DFT results

At the r2SCAN level, Cs3B6H12S4Br (P6_3mc, No. 186) (calculated at 300 K) shows a lattice thermal conductivity of 0.37 W/(m K), an isotopically pure lattice thermal conductivity of 0.38 W/(m K), a lattice thermal conductivity in 100 nm grains of 0.34 W/(m K), a lattice thermal diffusivity of 0.28 mm²/s and a heat capacity weighted anharmonic linewidth percent of frequency of 2.2.
According to r2SCAN with HSE06 band edges, antisite Hf on the Si sublattice in Na2HfSi2O7 (P-1, No. 2) (2i site at (0.19, 0.56, 0.66), under the growth conditions most favorable for the defect) has a formation energy with Fermi level at valence band top (charge +1) of 0.68 eV, a formation energy with Fermi level at valence band top (charge 0) of 1.90 eV, a formation energy with Fermi level at valence band top (charge -1) of 8.09 eV and a formation energy with Fermi level at valence band top (charge -2) of 14.51 eV.
According to r2SCAN, the 193Ir Mössbauer spectrum of Ti6IrGa5 (Immm) has a quadrupole splitting (Ir) of -3.71 mm/s, a field gradient Vzz (Ir) of -23.9 ×10²¹ V/m² and a field gradient's asymmetry (Ir) of 0.24.
According to r2SCAN + spin-orbit coupling, CrAu8Ga2 (C2/m) has an orbital moments (spins along b, Cr) of -0.020 μB and an orbital moments (spins along [1 0 0.04], Cr) of -0.027 μB.